Computed values

SrLa2YCo (P4/mmm, tetragonal) by r2SCAN -> n(La 5d) per atom summed over filled states 2.5, occupied La 5d band center relative to the Fermi level -1.43 eV, n(La 4f) per atom summed over filled states 0.2, occupied La 4f band center relative to the Fermi level -1.15 eV, n(Y 4d) per atom summed over filled states 1.8, occupied Y 4d band center relative to the Fermi level -1.19 eV
AgRhO3 (Pmma, orthorhombic) by r2SCAN -> (ρλ)_max (worst transport axis) 55.3 ×10⁻¹⁶ Ω m²
Cs2ZrAg2Po4 (C222, orthorhombic) by r2SCAN+rVV10 -> unsigned quadrupole coupling constant (QCC) of Zr 1.66 MHz, highest Zr NQR frequency 0.494 MHz, electric field gradient (EFG) V_zz at polonium nuclei 31.6 ×10²¹ V/m², EFG asymmetry parameter η at the Po site 0.92
Rb2SrAs2O6 (C2/m, monoclinic) by r2SCAN -> valence-band separation E_v1 − E_v2 0.68 eV